Simulation summary

| crystal | space group | case | theory | remark | result | experiment |
|---|---|---|---|---|---|---|
| tungstenite (tungsten(IV) sulfide) | P63/mmc | - | HISS+SOC | - | computed bandgap energy 1.60 eV | band gap 1.35 eV (layer-type) |
| La3LuS4 | Cmmm | - | LDA | - | ΔEf -2.27 eV atom⁻¹ | - |
| Cu2SiO4 | I-42d | +1.6% equibiaxial strain in (001) | HSE06 | - | maximum local spin moment 0.804 μ_B; E(ε) − E(0) 3.323 meV/atom; avg. in-plane stress (+ = tension) 2.994 GPa | - |
| CuBi2ReO6 | C2/m | - | PBEsol | doubtful: two programs disagree under PBEsol | density of electronic states g(E) within roughly 0.2 eV on either side of the Fermi level 0.274 states/eV per atom | - |
| mercury dibromide | P3m1 | - | mBEEF | - | computed direct gap Eg,dir 2.161 eV | HgBr2 (Cmc21): band gap 3.5 eV (end member of Hg(BrxI1-x)2) |
| K2NiF4-type calcium orthosilicate | - | uniaxial ε_[110] = +2.4%, ε⊥ = 0 | HSE06+BSE | - | n at 589 nm including e–h interaction 1.966 | unstrained Ca2SiO4 (larnite): refractive index 1.715 (at 589 nm, single tabulated value) |
| CuAu-ordered GaAlN2 | P-4m2 | +2.25% shear strain between [100] and [001] | DD-r2SCANH | - | computed bandgap energy 4.74 eV | - |
| ordered Si0.625Ge0.375 | P-43m | - | Tersoff (force field) | - | mixing enthalpy (reference states: Ge and Si, both in space group Fd-3m) 7.872 meV/atom | - |
| BeCd2Zn2S5 | Imm2 | - | HSE06 | - | computed bandgap energy 2.88 eV | - |
| Na2YAgI6 | R3 | - | MACE-MPA-0 (machine-learned potential) | - | C44 2.62 GPa; ν_VRH 0.335; isotropic aggregate VP 1.865 km s⁻¹; shear sound speed (polycrystalline) 0.930 km s⁻¹; Debye temperature ΘD from the average sound velocity 89.93 K | - |
| TiTaC | I41md | - | PBEsol | - | room-temperature resistivity 28.2 μΩ-cm | - |
| LaYTa2O8 | P2 | (001) biaxial strain, ε∥ = +2.4%, ε⊥ = 0 | r2SCAN+D3(BJ) | - | computed bandgap energy 4.51 eV | - |
| PbHgS2 | P3m1 | - | r2SCAN+SOC | - | V/N 30.2 Å³ per atom | - |
| Mg2CoZn2Cu | C2/m | - | PBEsol | - | density of electronic states g(E) within roughly 0.2 eV on either side of the Fermi level 0.439 states/eV per atom | - |
| Sn8PbSi | I-4 | - | MS-B86bl | - | computed bandgap energy 0.00 eV | - |
| TiZr2Pt | Ama2 | - | r2SCAN | - | density of electronic states g(E) within roughly 0.2 eV on either side of the Fermi level 1.106 states/eV per atom | - |
| Pb6S5Se | C2/m | - | optB88-vdW | doubtful: it includes the strain energy of another functional's geometry | ΔEf -0.71 eV atom⁻¹ | - |
| Rb4Na2PAs | P-6m2 | - | PET-MAD-S 1.6 (machine-learned potential) | - | C44 10.70 GPa; ν_VRH 0.227; isotropic aggregate VP 3.100 km s⁻¹; shear sound speed (polycrystalline) 1.842 km s⁻¹; Debye temperature ΘD from the average sound velocity 185.5 K | - |
| AlTiSiN | P63mc | - | r2SCAN | - | density of electronic states g(E) within roughly 0.2 eV on either side of the Fermi level 0.564 states/eV per atom | - |
| KInC2O6 | R-3 | +0.8% equibiaxial strain in (0001) | HSE06 | - | V/N 13.4 Å³ per atom | - |
| YFe2S3 | P-3m1 | - | PBEsol | not the ground state | V/N 16.5 Å³ per atom | - |
| TlNaS | P4/nmm | - | HSE06 | - | ΔEf -0.69 eV atom⁻¹ | - |
| ordered Sc0.5Al0.5N | P3m1 | - | r2SCAN | - | V/N 12.4 Å³ per atom | - |
| LiSrRhF6 | P312 | - | r2SCAN | without LO-TO splitting | ω_max(Γ) 550 cm^-1 | - |